Simulation summary

Fe1 Ge1 Pt1 Rh1 in F-43m was studied in HISS (remark: doubtful: the run may have ended in a false, metastable or unconverged electronic or spin state), where its magnetization M equals 1.10 μ_B/atom. Within PBEsol, AlLaAg2 in R-3m is found to have a B0 of 69 GPa.